Calculated properties

CoNiAgAl₃ (#99); PET-OMat-S (machine-learned potential); energy relative to the I4/mmm order with 100% unlike pairs -13.94 meV/atom
Sc₃IrRhPb (#99); vdW-DF-cx (remark: doubtful: it includes the strain energy of another functional's geometry); energy relative to the I4/mmm order with 100% unlike pairs 4.766 meV/atom